| formula | case | theory | remark | change in adsorption energy relative to the clean surface (positive = weaker binding) [eV] |
|---|---|---|---|---|
| WO2Cl2 on Si-terminated tetragonal WSi2(112) with 7.2 preadsorbed H atoms per nm² | 1.24 nm² cell | rev-vdW-DF2 | this method missed its lab check on clean surfaces; the layer rearranges into a higher form than its reference, and a lower one may exist; it may split as it lands | 0.24 |
| SiH4* on TaSi2(10-12) (Si-terminated) with 7.9 Br per nm² pre-adsorbed | 1.53 nm² cell | RPBE//rev-vdW-DF2 | the same calculation in rev-vdW-DF2 missed its lab check on clean surfaces; the surface itself rearranges; it may split as it lands; an adsorbed state may be short-lived; the layer has a lower arrangement that the search missed; may include a further rebuilding of the surface; the clean surface was searched harder than the layer; it binds differently on the clean surface | 0.30 |